formula	space group	case	functional	remark	relaxed ΔW_sep per N atom (bulk-to-surface E_seg, negative if embrittling) [eV]	relative change in relaxed work of separation with respect to the pure crystal [%]	relaxed W_sep (total for the two surfaces) [J/m²]
MoSi2	I4/mmm	cleavage through a sheet of N on Si sites in the (001) plane, C11b structure, 2.44 N per nm² or 1 per 4 primitive cells of the plane, neutral cell, cut between atomic planes 1.33 Å apart, with Si outermost on both sides	DFT-r2SCAN	not checked against measurements	-2.60	-20.6	3.91